| Crystal | Space group | System | Functional | Remark | Result |
|---|---|---|---|---|---|
| ZnInGaO4 | R3m | W on Zn's site, ordered model, charge +4 | DFT-PBEsol | its small supercell probably lowers the symmetry | d(W–O) for the 3 closest O atoms 1.81 angstrom; W–O stretching force constant for the 3 nearest O neighbors 30.3 eV/Å²; W–O distance (4th nearest O atom) 1.83 angstrom; spring constant along the line from tungsten to the 4th closest oxygen atom 25.6 eV/Å²; W–O distance (5th nearest O atom) 2.28 angstrom; spring constant along the line from tungsten to the 5th closest oxygen atom -0.2 eV/Å² |
| alpha-quartz SiO2 | P3221 | B on Si's site next to N on O's site, charge 0, spin 1, about C1 symmetry, nucleus: N with 1 B at 1.63 Å and 1 Si at 1.78 Å, part of the defect and with the most spin | r2SCAN on HSE06 geometries | the ground state is unsure; HSE06, which gave the structure, may spread the hole too far; in a test radical the isotropic part was over 25% off the all-electron value | ¹⁴N isotropic hyperfine coupling constant 49.6 MHz; dipolar hyperfine coupling T of ¹⁴N (A∥ = A_iso + 2T) -21.4 MHz |
| BCl3 adsorbed on bare Mo(110) | - | coverage 0.89 per nm², intact | r2SCAN+rVV10 | at best metastable, as a reacted form is lower in r2SCAN+rVV10 | energy cost of deforming the surface to its adsorbed geometry 0.16 eV; adsorbate contribution to the deformation energy 1.93 eV; interaction term of the adsorption energy, with adsorbate and surface in their deformed geometries -4.47 eV; change in nonlocal dispersion energy on adsorption -0.50 eV; ZPE change on adsorption -0.01 eV; maximum harmonic frequency of the adsorbate 588 cm-1 |
| bare (110) face of tungsten | - | reaction [C5H14NSi]* + SiH2I2 → I* + [C5H14NSi]SiH2I* at a full inhibitor layer of (dimethylamino)trimethylsilane (bound by SiMe3(NMe2) → SiC5H14N* + ½ H2; 2.0 per nm²), surface cell area 1.48 nm², p = 10 Pa | transition-state theory on r2SCAN+rVV10 | not checked against measurements; a product has no bond to the surface, and might desorb; other bonds change too; with estimated vibrations | log10(k_−1/s⁻¹) for the reverse step at 400 °C -4.6 |
| a free-standing (111) film of 8 cation layers cut from polar orthorhombic (Pca21) HfO2 | - | polar axis c, with 4 H2O taken up on each face per 45 Å² cell | r2SCAN+rVV10 | not checked against measurements | d_7,8 (cation layers numbered from the P+ surface) 2.954 angstrom |
| adsorbate-free Ru (0001) facet | - | C atom (in C8H8O2Ru; bonded to H, 2 C and Ru; one of 4 alike) of reacted tricarbonyl(1,3-cyclohexadiene)ruthenium (split into C8H8O2Ru (on Ru) and CO (on Ru)), adsorbate coverage of 0.99 per nm² | PBEsol ΔSCF on r2SCAN+rVV10 geometries | not checked against measurements; other products may be lower; a charge-transfer final state, so the main line may lie higher | core-level C 1s binding-energy shift (relative to C bonded to H, 2 C and Ru in gaseous Ru(chd)(CO)3, 1.43, 1.51 and 2.22 Å from its heavy neighbours, after adding the adsorbate-free surface's work function) -1.00 eV |
| rearranged form of bare C54-TiSi2(001), after adsorbing 15.3 H per nm² | - | reaction H(g) → H(surface), 1.57 nm² cell | rev-vdW-DF2//r2SCAN+rVV10 | not checked against measurements; a rebuilt layer, which a real surface needn't reach | integral reaction energy at this coverage, averaged from zero coverage -2.58 eV |
| Si(100)-(2×1), with one Cl on each dimer atom | - | C atom (in C2H4; bonded to 2 H and C, and to Si of the surface; one of 2 alike) of reacted C2H4 (inserted into a surface Si-Si bond), coverage 0.85 per nm² | r2SCAN ΔSCF on r2SCAN+rVV10 geometries | not checked against measurements; other products may be lower | ΔBE(C 1s) vs. C bonded to 2 H and C in C2H4(g) -1.33 eV; initial-state contribution to the C 1s core-level shift relative to C bonded to 2 H and C in gas-phase C2H4 1.13 eV; ΔBE_final-state(C 1s) vs. C bonded to 2 H and C in C2H4(g) -2.46 eV |